Computed values

Ti on In's site in zinc-blende InAs in F-43m (with the pure elements as reservoirs) was studied in rev-vdW-DF2 with HSE06 band edges (remark: not checked against measurements), where its formation energy with Fermi level in mid gap equals -0.37 eV and its most stable charge with Fermi level in mid gap equals 1 e.
Cerium substituting for tungsten in 2H-tungsten disulfide (with the pure elements as reservoirs) was studied in HSE06 (remark: a hybrid suits this metal reservoir poorly; not checked against measurements), where its formation energy with Fermi level in mid gap equals -0.08 eV, its most stable charge with Fermi level in mid gap equals -2 e, its formation energy with Fermi level at valence band top (charge -1) equals 0.76 eV and its formation energy with Fermi level at valence band top (charge -2) equals 1.51 eV.
Within HSE06, a silicon interstitial in YAG (YAG) (with the pure elements as reservoirs) (remark: a lower state may be missing; not checked against measurements) is found to have a formation energy with Fermi level in mid gap of 2.54 eV, a most stable charge with Fermi level in mid gap of 4 e, a formation energy with Fermi level at valence band top (charge +4) of -10.05 eV, a formation energy with Fermi level at valence band top (charge +2) of -2.57 eV and a formation energy with Fermi level at valence band top (charge 0) of 7.77 eV.
Tungsten substituting for zirconium in monoclinic zirconia in P2_1/c, #14 (with the pure elements as reservoirs) was studied in HSE06 (remark: a hybrid suits this metal reservoir poorly; not checked against measurements), where its formation energy with Fermi level in mid gap equals 4.87 eV, its most stable charge with Fermi level in mid gap equals 2 e, its formation energy with Fermi level at valence band top (charge +2) equals -0.40 eV, its formation energy with Fermi level at valence band top (charge +1) equals 2.57 eV, its formation energy with Fermi level at valence band top (charge 0) equals 6.12 eV and its formation energy with Fermi level at valence band top (charge -1) equals 11.27 eV.
Within rev-vdW-DF2 with HSE06 band edges, cerium substituting for gallium in indium gallium zinc oxide in R3m, #160 (with the pure elements as reservoirs) (remark: not checked against measurements) is found to have a formation energy with Fermi level in mid gap of -3.20 eV and a most stable charge with Fermi level in mid gap of 1 e.
Within r2SCAN with HSE06 band edges, substitutional cobalt in diamond (carbon) (with the pure elements as reservoirs) (remark: not converged with the cell's size; not checked against measurements) is found to have a formation energy with Fermi level in mid gap of 6.81 eV and a most stable charge with Fermi level in mid gap of 0.00 e.
Arsenic substituting for nitrogen in β-silicon nitride in P6_3/m, #176 (on the 6h site with 3 Si neighbours at a mean 1.74 Å, with the pure elements as reservoirs) was studied in HSE06 (remark: not checked against measurements), where its formation energy with Fermi level in mid gap equals 5.95 eV, its most stable charge with Fermi level in mid gap equals 0.00 e, its formation energy with Fermi level at valence band top (charge +2) equals 4.05 eV, its formation energy with Fermi level at valence band top (charge 0) equals 5.95 eV and its formation energy with Fermi level at valence band top (charge -2) equals 15.78 eV.
Within HSE06, Zn on C's site in 4H-SiC in P63mc (on the 2b site with 4 Si neighbours at a mean 1.88 Å, with the pure elements as reservoirs) (remark: not checked against measurements) is found to have a formation energy with Fermi level in mid gap of 7.55 eV, a most stable charge with Fermi level in mid gap of 1 e, a formation energy with Fermi level at valence band top (charge +4) of 4.09 eV, a formation energy with Fermi level at valence band top (charge +3) of 4.49 eV, a formation energy with Fermi level at valence band top (charge +2) of 5.08 eV and a formation energy with Fermi level at valence band top (charge +1) of 5.99 eV.
Arsenic substituting for titanium in rhombohedral barium titanate (with the pure elements as reservoirs) was studied in r2SCAN with HSE06 band edges (remark: not checked against measurements), where its formation energy with Fermi level in mid gap equals 6.41 eV and its most stable charge with Fermi level in mid gap equals 1 e.
Sn on Pb's site in Pb2ZrTiO6 in R3m (on the 3a site with 9 O neighbours at a mean 2.77 Å, with the pure elements as reservoirs) was studied in HSE06 (remark: not checked against measurements), where its formation energy with Fermi level in mid gap equals 0.15 eV, its most stable charge with Fermi level in mid gap equals 0.00 e, its formation energy with Fermi level at valence band top (charge +2) equals -2.40 eV and its formation energy with Fermi level at valence band top (charge 0) equals 0.15 eV.
Within rev-vdW-DF2 with HSE06 band edges, Si on Se's site in 2H-MoSe2 in P63/mmc (with the pure elements as reservoirs) (remark: not checked against measurements) is found to have a formation energy with Fermi level in mid gap of 2.57 eV and a most stable charge with Fermi level in mid gap of -1 e.
Within rev-vdW-DF2 with HSE06 band edges, chlorine substituting for oxygen in cubic perovskite strontium titanate (with the pure elements as reservoirs) (remark: not converged with the cell's size; not checked against measurements) is found to have a formation energy with Fermi level in mid gap of 2.19 eV and a most stable charge with Fermi level in mid gap of 1 e.
A tantalum interstitial in zinc-blende Ge0.5Si0.5 in F-43m, #216 (with the pure elements as reservoirs) was studied in rev-vdW-DF2 with HSE06 band edges (remark: a lower state may be missing; not checked against measurements), where its formation energy with Fermi level in mid gap equals 3.42 eV and its most stable charge with Fermi level in mid gap equals 0.00 e.
A sodium interstitial in trigonal tellurium in P3_121, #152 (with the pure elements as reservoirs) was studied in r2SCAN+rVV10 with HSE06 band edges (remark: an unsure finite-size correction; a lower state may be missing; not checked against measurements), where its formation energy with Fermi level in mid gap equals -0.73 eV and its most stable charge with Fermi level in mid gap equals 1 e.
A phosphorus interstitial in aluminum antimonide (with the pure elements as reservoirs) was studied in r2SCAN+rVV10 with HSE06 band edges (remark: a lower state may be missing; not checked against measurements), where its formation energy with Fermi level in mid gap equals 2.39 eV and its most stable charge with Fermi level in mid gap equals -1 e.
Hydrogen substituting for oxygen in B-tantalum pentoxide (on the 8f site with 2 Ta neighbours at a mean 1.92 Å, with the pure elements as reservoirs) was studied in r2SCAN with HSE06 band edges (remark: not checked against measurements), where its formation energy with Fermi level in mid gap equals 3.33 eV and its most stable charge with Fermi level in mid gap equals 1 e.